{"formula": "gaseous Mo(C6H6)2", "case": "from the crystal with space group Pa-3, 4 formula units per primitive cell, hypothetical packing copied from the Cr analogue", "xc": "rev-vdW-DF2", "magnitude of the molecular dipole [D]": 0.00, "harmonic wavenumber of the lowest-frequency vibrational mode [cm-1]": 34, "mean r(Mo–C) [Å]": 2.278}
{"formula": "gaseous Y(C11H20NO2)3 (C11H20NO2 has SMILES COCCN=C(C)C=C([O-])C(C)(C)C)", "case": "from the crystal with space group P-1, 2 formula units per primitive cell, hypothetical packing copied from the Er analogue", "xc": "rev-vdW-DF2", "magnitude of the molecular dipole [D]": 2.95, "mean r(Y–O) [Å]": 2.298, "mean r(Y–N) [Å]": 2.478}
{"formula": "gaseous TiCl3(SH)", "xc": "PBE0-D3(BJ)", "dipole moment of the molecule, μ [D]": 0.84, "energy of the highest occupied molecular orbital [eV]": -8.32, "calculated energy difference between the LUMO and the HOMO [eV]": 4.73, "ZPVE [kJ mol⁻¹]": 34.6, "S°(298 K) [J/(mol K)]": 387, "harmonic frequency of the strongest IR band [cm-1]": 498}
{"formula": "gaseous Cu(hfac)2(OH2)", "case": "hfac: hexafluoroacetylacetonato", "xc": "PBE0-D3(BJ)", "dipole moment of the molecule, μ [D]": 2.75, "energy of the highest occupied molecular orbital [eV]": -7.84, "calculated energy difference between the LUMO and the HOMO [eV]": 4.83, "ZPVE [kJ mol⁻¹]": 418.2, "S°(298 K) [J/(mol K)]": 791, "harmonic frequency of the strongest IR band [cm-1]": 1239}
{"formula": "gaseous Ru(cymene)(tmm)", "case": "cymene: p-cymene, tmm: trimethylenemethane", "xc": "PBE0-D3(BJ)", "static dipole moment [D]": 2.50, "HOMO level [eV]": -5.63, "calculated ε_LUMO − ε_HOMO [eV]": 5.38, "zero-point vibrational energy [kJ mol⁻¹]": 793.9, "S°(298 K) [J/(mol K)]": 516}
{"formula": "isolated system of one neutral sulfur atom and one neutral lanthanum atom", "case": "lowest state identified, negative values mean the lanthanum end is negative", "xc": "scalar-relativistic r2SCAN", "μ at 2 Å separation [D]": 2.79, "μ at 2.2 Å separation [D]": 4.38}
{"formula": "gaseous WH2(SiH3)Cp", "xc": "ωB97X-D3(BJ)", "remark": "a ground state's spin is unsure", "electric dipole magnitude [D]": 4.64}
{"formula": "isolated system of one neutral iron atom and one neutral iodine atom", "case": "lowest state identified, negative values mean the iodine end is negative", "xc": "scalar-relativistic r2SCAN", "μ at 2.2 Å separation [D]": -3.40}
{"formula": "gaseous IrF6", "case": "from the crystal with space group Pnma, 4 formula units per primitive cell", "xc": "rev-vdW-DF2", "magnitude of the molecular dipole [D]": 0.00, "harmonic wavenumber of the lowest-frequency vibrational mode [cm-1]": 197, "mean r(Ir–F) [Å]": 1.874}
{"formula": "gaseous VCp2", "xc": "PBE0-D3(BJ)", "dipole moment of the molecule, μ [D]": 0.00, "energy of the highest occupied molecular orbital [eV]": -5.40, "calculated energy difference between the LUMO and the HOMO [eV]": 4.85, "ZPVE [kJ mol⁻¹]": 442.9, "S°(298 K) [J/(mol K)]": 387, "harmonic frequency of the strongest IR band [cm-1]": 800}
{"formula": "isolated system of one neutral potassium atom and one neutral zirconium atom", "case": "lowest state identified, negative values mean the zirconium end is negative", "xc": "scalar-relativistic r2SCAN", "μ at 1.2 Å separation [D]": 0.14, "μ at 1.3 Å separation [D]": 0.20, "μ at 1.4 Å separation [D]": -0.24, "μ at 1.5 Å separation [D]": -0.74, "μ at 1.6 Å separation [D]": -1.23, "μ at 1.8 Å separation [D]": -2.16}
{"formula": "an isolated pair of neutral Zr and Hg atoms", "case": "lowest electronic state found, positive if the Hg end is positive", "xc": "scalar-relativistic r2SCAN", "μ at 0.8 Å separation [D]": -5.27, "μ at 0.9 Å separation [D]": -5.28, "μ at 1 Å separation [D]": -4.24, "μ at 1.1 Å separation [D]": -4.67, "μ at 1.2 Å separation [D]": -5.13, "μ at 1.3 Å separation [D]": -5.51}
{"formula": "gaseous triplet CuH(NH2)I", "xc": "ωB97X-D3(BJ)", "remark": "a species has a lower, rearranged form; a species is a high-lying triplet, not what would really form", "electric dipole magnitude [D]": 3.34}
{"formula": "isolated system of one neutral carbon atom and one neutral antimony atom", "case": "lowest state identified, negative values mean the antimony end is negative", "xc": "scalar-relativistic r2SCAN", "μ at 0.2 Å separation [D]": -0.82, "μ at 0.25 Å separation [D]": -0.94, "μ at 0.3 Å separation [D]": -1.27, "μ at 0.35 Å separation [D]": -1.93, "μ at 0.4 Å separation [D]": -3.03, "μ at 0.45 Å separation [D]": 3.37}
{"formula": "gaseous V(O)Me", "case": "name: methyloxovanadium", "xc": "ωB97M-V without VV10//ωB97X-D3(BJ)", "permanent dipole moment (PDM) [D]": 4.20}
{"formula": "gaseous CF3", "xc": "ωB97X-D3(BJ)", "electric dipole magnitude [D]": 0.29}
{"formula": "gaseous TeO2(OH)2", "case": "name: dihydroxodioxotellurium", "xc": "ωB97M-V without VV10//ωB97X-D3(BJ)", "permanent dipole moment (PDM) [D]": 2.53}
{"formula": "gaseous SiH3Ph", "case": "name: phenylsilane", "xc": "ωB97M-V without VV10//ωB97X-D3(BJ)", "permanent dipole moment (PDM) [D]": 0.94}
{"formula": "gaseous LaCp2(nPr)", "xc": "PBE0-D3(BJ)", "dipole moment of the molecule, μ [D]": 0.31, "energy of the highest occupied molecular orbital [eV]": -5.47, "calculated energy difference between the LUMO and the HOMO [eV]": 4.31, "ZPVE [kJ mol⁻¹]": 675.5, "S°(298 K) [J/(mol K)]": 532, "harmonic frequency of the strongest IR band [cm-1]": 783}
{"formula": "an isolated pair of neutral Sc and Ni atoms", "case": "lowest electronic state found, positive if the Ni end is positive", "xc": "scalar-relativistic r2SCAN", "μ at 0.5 Å separation [D]": -2.00, "μ at 0.6 Å separation [D]": -1.51, "μ at 0.7 Å separation [D]": -3.07, "μ at 0.8 Å separation [D]": -3.82, "μ at 0.9 Å separation [D]": -4.29, "μ at 1 Å separation [D]": -4.54}
{"formula": "an isolated pair of neutral K and In atoms", "case": "lowest electronic state found, positive if the In end is positive", "xc": "scalar-relativistic r2SCAN", "μ at 0.25 Å separation [D]": 2.00, "μ at 0.3 Å separation [D]": -0.80, "μ at 0.35 Å separation [D]": -3.66, "μ at 0.4 Å separation [D]": -4.52, "μ at 0.45 Å separation [D]": -3.45, "μ at 0.5 Å separation [D]": -3.67}
{"formula": "gaseous SnMeCl2", "case": "name: dichloro(methyl)tin", "xc": "ωB97M-V without VV10//ωB97X-D3(BJ)", "permanent dipole moment (PDM) [D]": 3.45}
{"formula": "gaseous Ga(CH2tBu)(acac)(Me) (CH2tBu has SMILES CC(C)(C)[CH2-])", "case": "from the crystal with space group P21/c, 4 formula units per primitive cell, hypothetical packing copied from the In analogue", "xc": "rev-vdW-DF2", "magnitude of the molecular dipole [D]": 2.95, "mean r(Ga–O) [Å]": 1.981, "mean r(Ga–C) [Å]": 1.972}
{"formula": "gaseous Sn(SiH3)Cl3", "xc": "PBE0-D3(BJ)", "dipole moment of the molecule, μ [D]": 3.95, "energy of the highest occupied molecular orbital [eV]": -8.69, "calculated energy difference between the LUMO and the HOMO [eV]": 6.48, "ZPVE [kJ mol⁻¹]": 74.1, "S°(298 K) [J/(mol K)]": 403, "harmonic frequency of the strongest IR band [cm-1]": 826}
{"formula": "gaseous Al(N(CH3)2)2(dmap)", "case": "dmap: 1-dimethylamino-2-propoxide", "xc": "PBE0-D3(BJ)", "static dipole moment [D]": 4.56, "HOMO level [eV]": -5.35, "calculated ε_LUMO − ε_HOMO [eV]": 4.96, "zero-point vibrational energy [kJ mol⁻¹]": 888.4, "S°(298 K) [J/(mol K)]": 570}
{"formula": "an isolated pair of neutral S and Ti atoms", "case": "lowest electronic state found, positive if the Ti end is positive", "xc": "scalar-relativistic r2SCAN", "μ at 1 Å separation [D]": 1.70, "μ at 1.1 Å separation [D]": 1.28, "μ at 1.2 Å separation [D]": -0.17, "μ at 1.3 Å separation [D]": 0.62, "μ at 1.4 Å separation [D]": 1.61, "μ at 1.5 Å separation [D]": 2.28}
{"formula": "gaseous SnCl2(OH2)", "xc": "PBE0-D3(BJ)", "dipole moment of the molecule, μ [D]": 2.67, "energy of the highest occupied molecular orbital [eV]": -7.70, "calculated energy difference between the LUMO and the HOMO [eV]": 5.81, "ZPVE [kJ mol⁻¹]": 71.1, "S°(298 K) [J/(mol K)]": 361, "harmonic frequency of the strongest IR band [cm-1]": 610}
{"formula": "gaseous InMe2(vinyl)", "case": "name: dimethyl(vinyl)indium", "xc": "ωB97M-V without VV10//ωB97X-D3(BJ)", "permanent dipole moment (PDM) [D]": 0.19}
{"formula": "isolated system of one neutral hydrogen atom and one neutral hafnium atom", "case": "lowest state identified, negative values mean the hafnium end is negative", "xc": "scalar-relativistic r2SCAN", "μ at 0.07 Å separation [D]": 0.09, "μ at 0.1 Å separation [D]": 0.15, "μ at 0.125 Å separation [D]": 0.18, "μ at 0.15 Å separation [D]": 0.21, "μ at 0.2 Å separation [D]": 0.25, "μ at 0.25 Å separation [D]": -0.01}
{"formula": "gaseous V(tBu)Cl3", "xc": "PBE0-D3(BJ)", "dipole moment of the molecule, μ [D]": 4.50, "energy of the highest occupied molecular orbital [eV]": -7.36, "calculated energy difference between the LUMO and the HOMO [eV]": 3.84, "ZPVE [kJ mol⁻¹]": 326.9, "S°(298 K) [J/(mol K)]": 462, "harmonic frequency of the strongest IR band [cm-1]": 471}
{"formula": "gaseous IrMeF2", "case": "name: difluoro(methyl)iridium", "xc": "ωB97M-V without VV10//ωB97X-D3(BJ)", "permanent dipole moment (PDM) [D]": 0.84}
{"formula": "isolated system of one neutral rhodium atom and one neutral tantalum atom", "case": "lowest state identified, negative values mean the tantalum end is negative", "xc": "scalar-relativistic r2SCAN", "μ at 1.4 Å separation [D]": 0.55, "μ at 1.5 Å separation [D]": 0.76, "μ at 1.6 Å separation [D]": 1.13, "μ at 1.8 Å separation [D]": 1.80, "μ at 2 Å separation [D]": 2.12}